Computed values

| compound | system | method | remark | ΔG(TS5) vs. separated reactants (2 H transfers, 25 °C) [kJ mol⁻¹] | ΔG of the fifth intermediate (adduct) vs. separated reactants at 25 °C [kJ mol⁻¹] | ΔG‡ of the Si-N bond-breaking transition state TS6 with respect to the separated reactants at 25 °C [kJ mol⁻¹] | free energy of the product complex with respect to the isolated reactants at 25 °C [kJ mol⁻¹] |
|---|---|---|---|---|---|---|---|
| the aqueous cleavage of the Si-N bond of Si(NHSiH3)F2-NHSiH3 (a cluster model of silicon nitride) by two HF | 3 further explicit waters, etchant at 1 mol/L, its parts already together, associative path | PBE0-D3(BJ)/SMD//B3LYP-D4 | this method missed its lab check | -28.4 | -49.0 | -7.2 | -69.4 |